r2SCAN meta-GGA gives the Al atom at a Σ9 [1-10] asymmetric tilt boundary with (111)/(-1-15) boundary planes in fcc Cu (solute replacing Cu at 1.4 Å from the GB plane, coverage of 1 atom per 1.00 nm²) (remark: this method missed its lab check) an energy change on moving the solute from a substitutional site in bulk Cu to the segregation site of -0.04 eV.